Calculated properties

1. a single Cu adatom on Ru(0001) with Bi in a quarter of its top layer: RPBE (remark: not checked against measurements; the clean slab's structure differs between functionals; the added element's arrangement is assumed) adatom migration barrier for hopping in the most favourable direction 0.541 eV, energy barrier for the exchange mechanism with a surface atom 0.632 eV
2. cubic aluminum arsenide, Ni_Al: DFT (r2SCAN) QTAIM charge of the Ni atom with the defect in the -1 charge state 0.41 e, QTAIM charge of the Ni atom with the defect in the -2 charge state 0.22 e
3. the gas-phase ion-pair formation e⁻ + RuCl2(OH) → RuCl(OH)⁺ + Cl⁻ + e⁻: PBE0-D3(BJ)//ωB97X-D3(BJ) (remark: not checked against measurements; a ground state's spin is unsure) 0 K thermochemical limit for the reaction 8.27 eV
4. cation–anion codoped Pca2₁ HfO2 (Ta on 3.12% of cation sites, N on 1.56% of anion sites), at zero stress, single quasirandom Hf31TaO63N supercell without domain walls, tensor axes: 1 long axis, 3 along P (P = 0 in fluorite): DFT (PBEsol) (remark: not checked against measurements) piezoelectric charge coefficient (d33) -1.8 pm/V, piezoelectric charge coefficient (d31) -2.9 pm/V, piezoelectric charge coefficient (d32) -1.9 pm/V, piezoelectric charge coefficient (d15) -2.8 pm/V, piezoelectric charge coefficient (d24) 7.8 pm/V, thin-film piezoelectric coefficient d33,f along c, substrate-clamped -3.28 pm/V
5. a free-standing (110) film of 12 cation layers cut from cubic (Fm-3m) ZrO2, bare, held to its symmetry: r2SCAN on r2SCAN+rVV10 geometries (remark: not checked against measurements) bulk energy difference ΔE, parent phase minus monoclinic (P21/c) phase 167.6 meV per cation
6. non-crystalline silicon oxycarbide containing 9 atom % C but no H (simulation cell Si42C10O64), reaction Si-O + HF → Si-F + H-O of one molecule with one Si-O bond, for one 1.7 Å Si–O bond selected for low transition-state energy, attacked Si coordinated by 3 O and 1 C, leaving O by 2 Si, Si–O–Si angle 125°: r2SCAN on r2SCAN+rVV10 geometries (remark: barely checked against measurements; the glass is a bond-switching model; probably about 0.2 eV too low, to judge by coupled cluster on molecules) barrier height ΔE‡ relative to the infinitely separated molecule and glass 0.10 eV, barrier height from the molecule's lowest-energy configuration adjacent to the bond 0.39 eV
7. atomic F adsorbed on bare hexagonal La2O3(0001), areal density of adsorbates: 0.83 nm⁻²: r2SCAN+rVV10 deformation energy of the substrate 2.16 eV, interaction energy between the deformed adsorbate and the deformed surface -5.15 eV, nonlocal correlation contribution to the adsorption energy (dispersion) -0.06 eV, change in zero-point energy upon adsorption 0.04 eV, highest harmonic wavenumber of the adsorbate 286 cm-1
8. gas-phase dissociative ionization e⁻ + Ge(OH)(Me-amd) → Ge(OH) + Me-amd⁺ (rearranged) + 2 e⁻, Me-amd: N,N'-dimethylacetamidinato: r2SCAN-D4//ωB97X-D3(BJ) (remark: not checked against measurements) 0 K thermochemical limit for the reaction 11.78 eV
9. F-terminated bixbyite In2O3(111) (3.4 F nm⁻²), reaction In* + 3 F* + 3 Ga(NMe2)3(g) → In vacancy + In(NMe2)3(g) + 3 GaF(NMe2)2(g) at a top In atom (originally bonded to 3 O and 3 F), 1.78 nm² slab cell: rev-vdW-DF2//r2SCAN+rVV10 (remark: r2SCAN+rVV10 missed its lab check on which materials etch) overall reaction energy, normalised to the number of atoms removed 5.08 eV
10. diamond-cubic Ge (Fd-3m), Se on Ge's site, neutral, 1e20 defects/cm³: HSE06 (partly with r2SCAN force constants) + T-matrix and Boltzmann transport (remark: the same calculation in r2SCAN missed its lab check; rough, as its electronic state depends on the k-points; the force constants are rough) κL (300 K, boundary MFP 20 nm) 6.92 W/(m K), κL (300 K, boundary MFP 100 nm) 12.9 W/(m K), κL (300 K, boundary MFP 1000 nm) 20.6 W/(m K)
11. a-SiO2 (4.1 OH/nm²), tricarbonyl(1,3-cyclohexadiene)ruthenium adsorbed on a full inhibitor layer of acetic acid (bound by AcOH + OH* → C2H3O2* + H2O; 3.4 per nm²), in-plane cell area 1.45 nm²: transition-state theory on ωB97M-V//r2SCAN+rVV10 (remark: not checked against measurements; one patch of a glass that a learned potential made; the slab has a lower form; with estimated vibrations) Arrhenius Ea for molecular desorption at 250 °C 0.69 eV, 150 °C rate constant for desorption as the intact molecule, as log10(k/s⁻¹) 9.8, 250 °C rate constant for desorption as the intact molecule, as log10(k/s⁻¹) 11.4, 350 °C rate constant for desorption as the intact molecule, as log10(k/s⁻¹) 12.5
12. freestanding (100)-oriented film of θ-phase Al2O3 (C2/m, 6 cation layers thick), Miller indices referred to a 11.8 × 2.9 × 5.6 Å cell, 2×1 surface cell, 5 H2O adsorbed per 33 Å² cell on each surface: one-shot HSE06 on r2SCAN+rVV10 orbitals and geometries (remark: this method missed its lab check; some molecules are loosely bound and turn easily; sensitive to the arrangement of H; the k-mesh can miss a band edge) bulk-based ionization potential (IP) of the surface with higher E_vac 5.62 eV, depth of the bulk valence band maximum below the lower of the two surface vacuum levels 5.59 eV
13. CF3COOH adsorbed on bare Mo(110), coverage 0.89 per nm², intact: r2SCAN+rVV10 deformation energy of the substrate 0.22 eV, ΔE_def of the adsorbate 3.54 eV, interaction energy between the deformed adsorbate and the deformed surface -6.15 eV, nonlocal correlation contribution to the adsorption energy (dispersion) -0.44 eV
14. CsCl-type RuAl(110) / about 10 Å of melt-quenched W2C / CsCl-type RuAl(110) junction, 3 small samples computed, value for the lowest in energy, bottom layer written first and top layer last, close-packed atomic rows parallel: PBEsol + Landauer transport (remark: the same calculation in r2SCAN missed its lab check on sharp joins of pure metals; a learned potential made the glass) resistance-area product 3.37 fΩ m², electron reflection coefficient R (mean) 82.1 %, ballistic Landauer conductance per unit area 0.2437 ×10¹⁵ S/m²
15. gas-phase electron-impact dissociative ionization e + TaOCl2 → TaCl2⁺ + O + 2e: B2GP-PLYP-D3(BJ)//ωB97X-D3(BJ) (remark: not checked against measurements) 0 K thermochemical limit for the reaction 15.97 eV
16. bare W(110), reaction MoOCl4 → MoOCl3* + Cl* at a full inhibitor layer of ethanol (bound by EtOH → C2H5O* + ½ H2; 6.7 per nm²), 1.48 nm² cell: r2SCAN+rVV10 (remark: not checked against measurements; includes a rearrangement of the surface) energy of the adsorbed products relative to the separated reactants -2.86 eV
17. Ga-Zn-O in the amorphous phase (Ga:Zn at. ratio 5:1), O atom (bonded to 2 Ga and 1 Zn; to 2 Ga and 2 Zn without the defect; 2.52 Å from the defect) at interstitial H (charge +1; as a hydroxyl; nearest metals Ga at 2.5 Å, Ga at 2.5 Å, Zn at 2.5 Å, Zn at 2.5 Å and Ga at 2.6 Å): LAK on r2SCAN geometries (remark: such values missed their lab check; a learned potential made the glass; includes a lasting rearrangement of the glass) C_Q(¹⁷O) 4.94 MHz
18. bare TiN(100), O atom (bonded to C; 5.3 Å above the adsorbate-free surface's top heavy atom) of intact adsorbed Mo(CO)6, coverage 0.86 per nm²: r2SCAN on r2SCAN+rVV10 geometries (remark: a charge-transfer final state, so the main line may lie higher) final-state Bader charge of O, including the core-hole charge -0.74 e, adsorbate's uptake of Bader electrons in response to core ionisation (overstates the charge transfer) 0.96
19. clean Rh(111), C atom (in CO; bonded to O, and to 3 Rh of the surface) of the adsorbed product of the step Ru(dmbd)(CO)3 → Ru(dmbd)(CO)2* + CO* (dmbd = 2,3-dimethylbutadiene), adsorbed at an areal density of 1.01/nm²: r2SCAN ΔSCF on r2SCAN+rVV10 geometries (remark: its lab check passed, but had no case like this; the product may have lower forms) binding energy of the C 1s photoemission line (zero at the Fermi level, calibrated using one measured line) 285.25 eV
20. monoclinic (P21/c) ZrO2 with La on 6.25% of the cation sites, Ce on 3.12% of the cation sites and compensating vacancies on 1.56% of the O sites, stress-free, one quasi-random Zr29La2CeO63 cell: DFT (r2SCAN) (remark: not checked against measurements) min(apc, bpc, cpc) 5.190 Å, intermediate pseudocubic lattice parameter 5.271 Å, length of the longest pseudocubic cell edge 5.344 Å
21. pair of neutral Sr and Ba atoms in vacuum, lowest-energy spin-unrestricted solution found: scalar-relativistic r2SCAN difference between the numbers of majority- and minority-spin electrons at 0.9 Å 0.00, difference between the numbers of majority- and minority-spin electrons at 1 Å 2, difference between the numbers of majority- and minority-spin electrons at 1.1 Å 2, difference between the numbers of majority- and minority-spin electrons at 1.2 Å 0.00, difference between the numbers of majority- and minority-spin electrons at 1.3 Å 2, difference between the numbers of majority- and minority-spin electrons at 1.4 Å 4
22. pair of neutral Ar and La atoms in vacuum, most stable electronic state found, E = 0 for the dissociated atoms: scalar-relativistic LDA (remark: not checked against measurements) interatomic potential at 0.25 Å 10348.5 eV, interatomic potential at 0.3 Å 6716.4 eV, interatomic potential at 0.35 Å 4520.2 eV, interatomic potential at 0.4 Å 3174.6 eV, interatomic potential at 0.45 Å 2310.4 eV, interatomic potential at 0.5 Å 1721.6 eV
23. pair of neutral Mg and K atoms in vacuum, most stable electronic state found, E = 0 for the dissociated atoms: scalar-relativistic r2SCAN (remark: not checked against measurements) interatomic potential at 1.5 Å 12.98 eV, interatomic potential at 1.6 Å 9.625 eV, interatomic potential at 1.8 Å 5.693 eV, interatomic potential at 2 Å 3.621 eV, interatomic potential at 2.2 Å 2.383 eV, interatomic potential at 2.4 Å 1.587 eV
24. wurtzite AlN co-doped with Ga (16.7% of cation sites) and Y (16.7% of cation sites), fully relaxed Al32Ga8Y8N48 supercell, one special quasi-random structure: DFT (PBEsol) (remark: the same calculation in r2SCAN+rVV10 missed its lab check) εxx^∞ (x ⊥ c) 5.37, out-of-plane optical dielectric constant (parallel to c) 5.50
25. decomposition of adsorbed Si(CH3)3(OC(CH3)(CHC(CH3)(O))) to adsorbed Si(CH3)2(OC(CH3)(CHC(CH3)(O))) and adsorbed CH3 on Ir(111): RPBE//rev-vdW-DF2 (remark: not checked against measurements) energy of reaction with all species adsorbed separately -0.55 eV
26. pair of neutral Ni and Y atoms in vacuum, lowest state found, φ defined by V(r) = (Z_1Z_2e²/4πε_0r)φ(r): scalar-relativistic r2SCAN (remark: not checked against measurements) screening function at r = 1.2 Å 0.00278, screening function at r = 1.3 Å 0.00172, screening function at r = 1.4 Å 0.00100, screening function at r = 1.5 Å 0.000515, screening function at r = 1.6 Å 0.000183, screening function at r = 1.8 Å -0.000187
27. adsorbate-free Cu(111) against model SiOCH (methylated a-SiO2, 2.8 Si-bound CH3 and 1.4 OH per square nanometre), initial uptake of TiBr4 after the inhibitor (dimethylamino)trimethylsilane (100 Pa; a layer with a one-molecule gap in each cell wherever it stays, which leaves SiOCH with none), precursor gas at 10 Pa: transition-state theory on optB88-vdW//r2SCAN+rVV10 (no better than guessing on published processes) (remark: r2SCAN+rVV10 missed its lab check on sticking probabilities; first steps on ideal surfaces, not a film's selectivity; one patch of a glass that a learned potential made; the limits are for a further step that takes 1 s or no time; the slab may have a lower form; this approach missed its lab check on selectivity; uptake on Cu(111) is rough) lower limit of log10 of the uptake-rate ratio Cu(111)/SiOCH at 250 °C -1.3, lower limit of log10 of the uptake-rate ratio Cu(111)/SiOCH at 400 °C -3.6, lower limit of log10 of the uptake-rate ratio Cu(111)/SiOCH at 550 °C -5.1, upper limit of log10(R_Cu(111)/R_SiOCH) for uptake at 250 °C 2.7, upper limit of log10(R_Cu(111)/R_SiOCH) for uptake at 400 °C 3.1, upper limit of log10(R_Cu(111)/R_SiOCH) for uptake at 550 °C 3.3
28. overlayer of CO on the Si-terminated hexagonal MoSi2(10-11) surface, slab cell with a surface area of 1.07 nm²: RPBE//rev-vdW-DF2 (remark: not checked against measurements) ΔE_ads per adsorbate (mean, 0.9 nm^-2, negative = exothermic) -0.96 eV, ΔE_ads per adsorbate (mean, 3.7 nm^-2, negative = exothermic) -0.72 eV, ΔE_ads per adsorbate (mean, 5.6 nm^-2, negative = exothermic) -0.57 eV, ΔE_ads per adsorbate (mean, 7.5 nm^-2, negative = exothermic) -0.45 eV, ΔE_ads per adsorbate (mean, 9.4 nm^-2, negative = exothermic) -0.31 eV
29. aqueous [B(C6H4O2)(OH)2]⁻, tetrahedral, singlet, ligand bound by 2 phenolic O; ligand, in any protonation state: catecholate: B3LYP-D4/C-PCM with no outer waters max. harmonic vib. freq. 3826 cm-1
30. wurtzite GaN co-doped with Zn (16.7% of cation sites) and Hf (16.7% of cation sites), (0001)-oriented film at 0% biaxial strain, single Ga32Zn8Hf8N48 special quasirandom structure, monodomain: DFT (PBEsol) (remark: not checked against measurements) stiffness matrix element C11 283 GPa, stiffness matrix element C12 130 GPa, stiffness matrix element C13 112 GPa, stiffness matrix element C33 259 GPa, stiffness matrix element C44 73 GPa
31. monoclinic hafnium oxide (P2_1/c), nearest-neighbor N_i–N_i pair, charge 0, C1 symmetry, atom: the other of the defect's two N, with 1 N and 4 Hf as neighbours: DFT (r2SCAN) on-site force constant along the stiffest axis (all other atoms fixed) 116.8 eV/Å², middle eigenvalue of the on-site force-constant matrix with all other atoms held fixed 11.3 eV/Å², self-force constant along the softest principal axis with the rest of the lattice frozen 4.96 eV/Å²
32. In-Ga-Zn oxide (amorphous, 2:1:2 metal atomic ratio), Zn atom (bonded to 3 O and 1 H; to 4 O without the defect; 1.72 Å from the defect) at an O vacancy holding one H (charge +1; as H on metal; the missing O was bonded to 1 In, 1 Ga and 1 Zn; nearest metals Ga at 1.6 Å, Zn at 2.0 Å, In at 2.4 Å, Zn at 3.5 Å and Zn at 3.7 Å): HSE06 on r2SCAN geometries (remark: such values missed their lab check; a learned potential made the glass) ⁶⁷Zn NMR quadrupolar coupling parameter C_Q -22.7 MHz